Simulation summary

Formula; Space group; System; Method; Minimum HSE06 band-edge margin of the lowest-energy surface for straddling the water redox potentials at neutral pH [eV]
(NH4)2ThW6(HS3)2(S2)4S2Cl12; P-1; (10-1)-oriented surface, against: water; band alignment (HSE06, as a correction to r²SCAN+rVV10); 0.61